Simulation summary

ZrHfS$_2$Se$_2$ (P$\bar{3}$m1, trigonal), neutral zirconium-on-hafnium antisite (ZrHf), 24 atoms per supercell, pure elements as reference / DFT (PBEsol) (remark: doubtful: it includes the strain energy of another functional's geometry) / defect formation energy: 0.05 eV
W$_2$MoGe$_2$Si$_4$ (Cm, monoclinic), neutral tungsten vacancy (VW) (next to 5 Ge and 5 Si), 27 atoms per supercell, pure elements as reference / DFT (PBE) / defect formation energy: 2.12 eV